Computed values

compound & functional & remark & d(C_ads–Ti_surf), shortest [angstrom] & intramolecular C–C bond length of the adsorbed species [angstrom] \\
\hline
C$_6$H$_6$ adsorbed on the Si/Ti termination of Ti$_5$Si$_3$(0001) & rev-vdW-DF2 & the program warned about an electronic state & 2.21 & 1.44 \\